MoSi₃ [P2₁/m]; r2SCAN; density 4.98 g/cm3; signed distance to the hull of all other phases (positive above) 115 meV atom⁻¹; E_coh 5.15 eV/atom; electronic density of states at the Fermi level N(EF) 0.20 per eV per atom
CuC₅ [R3̄m]; r2SCAN+rVV10; density 3.36 g/cm3; signed distance to the hull of all other phases (positive above) 149 meV atom⁻¹; E_coh 6.96 eV/atom; electronic density of states at the Fermi level N(EF) 0.05 per eV per atom
Ca₂Pd(PO₄)₂ [C2/m]; r2SCAN; density 3.66 g/cm3; signed distance to the hull of all other phases (positive above) 37 meV atom⁻¹; E_coh 5.50 eV/atom
RbBeSb [P63/mmc]; r2SCAN; density 3.74 g/cm3; signed distance to the hull of all other phases (positive above) 192 meV atom⁻¹; E_coh 2.56 eV/atom
fcc germanium; r2SCAN; density 6.34 g/cm3; E_coh 3.30 eV/atom; electronic density of states at the Fermi level N(EF) 0.43 per eV per atom; vs measured: Ge (Fd-3m): density 5.323 g/cm³ (at STP); Ge (diamond, Fd-3m): cohesive energy 3.88 eV per atom (0 K)
Tutton's salt Rb₂Ni(SO₄)₂·6H₂O; r2SCAN; density 2.62 g/cm3; signed distance to the hull of all other phases (positive above) -10 meV atom⁻¹; E_coh 3.94 eV/atom
Pb₂Cd₄HfO₈ [I4/mmm]; r2SCAN; density 8.48 g/cm3; signed distance to the hull of all other phases (positive above) 188 meV atom⁻¹; E_coh 4.18 eV/atom; electronic density of states at the Fermi level N(EF) 0.07 per eV per atom
LiTi₂Fe₂Rh₄Ga₃ [P3̄m1]; PBEsol; density 9.06 g/cm3; signed distance to the hull of all other phases (positive above) 24 meV atom⁻¹; electronic density of states at the Fermi level N(EF) 0.45 per eV per atom